DFT-r2SCAN gives the (110) surface plane of BeGa2SiN4 (Pc) an E_surf of 2.20 J/m².
DFT-r2SCAN predicts that the (20-1) surface of Pd2ZnSi (P21) has an E_surf of 1.32 J/m².
DFT-r2SCAN gives the (110) surface plane of Ca7HgO8 (Fm-3m) an E_surf of 1.71 J/m².
DFT-r2SCAN predicts that the (201) surface plane of ScNi4Si (Cmmm) (no spin) has an E_surf of 2.17 J/m².
DFT-r2SCAN predicts that the (001) surface of scheelite-type CaMoO4 (I41/a) has an E_surf of 0.56 J/m².
DFT-PBEsol gives the (10-10) surface plane of Ni2Ga2Al (P-3m1) (no spin) an E_surf of 1.76 J/m².
DFT-r2SCAN predicts that the (001) surface of Na3Er2IrS6 (C2/m) has an E_surf of 0.65 J/m².
DFT-r2SCAN gives the (11-21) surface plane of Ti3O (P6/mmm) an E_surf of 2.26 J/m².
r2SCAN+U+rVV10 gives the (221) surface plane of La3TiO6 (Cmc21) an E_surf of 0.87 J/m².
DFT-r2SCAN gives the (114) surface of scheelite-type SrMoO4 (I41/a) an E_surf of 0.66 J/m².
DFT-r2SCAN predicts that the (114) surface plane of Ti2FeCo3GaGe (P4/nmm) has an E_surf of 2.15 J/m².
DFT-r2SCAN predicts that the (100) surface of RbPtGa6 (P4/mmm) has an E_surf of 0.62 J/m².